Q: What does DFT (PBEsol) give for FeNiF6 (space group No. 148)?
A: The cell volume per atom is 11.8 Å3/atom.

Q: What does DFT (r2SCAN) give for reidite (zirconium(IV) silicate) (space group No. 88) (at 12 gigapascals)?
A: The median optical excitation energy is 10.36 eV.